Simulation summary

| compound | system | functional | remark | shortest nonbonded Si···F distance between adsorbate Si and surface F [Å] | maximum change in Si–Si bond length upon adsorption [Å] | largest change in d(Si–Cl) from the free to the adsorbed molecule [Å] |
|---|---|---|---|---|---|---|
| Si2Cl6 on a fluorinated rutile SnO2(110) slab with 4.7 terminal and 4.7 bridging F per square nanometre | molecular adsorption, coverage 0.78 nm⁻² | r2SCAN+rVV10 | at best metastable, as a reacted form is lower in r2SCAN+rVV10 | 2.96 | 0.047 | 0.006 |